| Crystal | Space group | Case | Theory | Remark | Result |
|---|---|---|---|---|---|
| Sr2CoCuP2 | P-6m2 | neutral P vacancy (next to 3 Cu), 24-atom cell | DFT-r2SCAN | - | average outward displacement of the defect's nearest neighbors 0.287 Å; maximum host-atom displacement 0.287 Å |
| Ni8Al | I4/mmm, #139 | (001) face, slab thickness = 3.5 Å | DFT-r2SCAN | - | workfunction 4.89 eV |
| BaCaZnSb2 | Cmc2_1, #36 | neutral Zn-on-Ca antisite defect (Zn_Ca), 30-atom host supercell, chemical potentials taken from the elemental phases | DFT-r2SCAN | - | ΔEf 2.75 eV |
| YFeCo3B | P6/mmm | C substituting for B, 1 in 6 | PBEsol+DMFT | - | max. long-lived d moment (PM state) 2.249 μB; maximum instantaneous local moment of a d shell 2.575 μB |
| Y4AgSeS2 | P2/m, #10 | neutral Ag-on-Se antisite defect (Ag_Se), 32-atom host supercell, chemical potentials taken from the elemental phases | DFT-r2SCAN | - | ΔEf 3.76 eV |
| NaMgLaWO6 | C2/m, #12 | Sr at the Na position (Sr_Na), 1 in every 4 substituted | MS-PBEl | doubtful: the moment doesn't fit the electron count, so bands are partly filled on this k-mesh | net magnetic moment of the simulation cell (spin only) 0.788 μB; largest atomic spin magnetic moment 0.214 μB |
| NbNi2Al | P6_3/mmc, #194 | Cd at the Al position (Cd_Al), 1 in every 8 substituted | OFR2 | doubtful: it includes the strain energy of another functional's geometry | ΔE_sub 1.93 eV |
| TaMo2CN2 | P-6m2, #187 | - | DFT-PBEsol | - | lowest q = 0 optical phonon frequency ν_opt (minus sign if imaginary) 141.2 1/cm |
| Nb9Pd25Ge2 | C2, #5 | pair in the far arrangement | optB88-vdW | - | DOS near EF (about ±0.4 eV) 0.613 states/eV per atom |
| ZrPd2O6 | P-31m, #162 | (11-20) face, slab thickness = 7.6 Å | AM05 | doubtful: it includes the strain energy of another functional's geometry | surface formation energy 1.64 J/m² |
| TaW2Mo8 | C2/m, #12 | - | DFT-r2SCAN | - | separation of the closest pair of atoms 2.704 Å |
| LiNbO2 | P63/mmc | Se substituting for O, 2.78% Se | DFT-HSE06 | - | calculated largest eigenvalue gap in the neighborhood of the Fermi level 2.366 eV; calculated ε(lowest unoccupied) − ε(highest occupied) 2.366 eV |
| UAs2 | P4/nmm | (100) surface, 5.9 Å film | DFT (LDA) | doubtful: it includes the strain energy of another functional's geometry | surface formation energy 1.63 J/m² |
| ZnAl4O7 | C2/c, #15 | neutral O vacancy (V_O) (site 2 of 4), cell size N_atoms = 48 | DFT-HSE06 | - | calculated largest eigenvalue gap in the neighborhood of the Fermi level 4.401 eV; calculated ε(lowest unoccupied) − ε(highest occupied) 4.401 eV |
| Zr2MoN3 | C2/m | neutral N vacancy (site 2 of 4), 36-atom cell, from the pure elements | DFT-PBEsol | - | ΔEf 2.73 eV |
| Mg2NiGa3 | Cmcm, #63 | - | DFT-PBEsol | - | ΔEf -0.27 eV/atom |